Calculated properties

r2SCAN+D3(BJ) run on CaMgSb2 (100) surface (Pmmn), 4.4-Å-thick slab finished: E_vac − E_VBM = 4.4 eV